Ga4PN3 (#215) / r2SCAN (remark: doubtful: it includes the strain energy of another functional's geometry) / energy of mixing from GaP and GaN in the F-43m structure 218.0 meV/atom
PbSi5Ge6 (#156), As substitutional on Ge (site 2 of 6), 1 of 18 replaced / AM05 (remark: doubtful) / density of states within about 0.4 eV of the Fermi level 0.212 states/eV per atom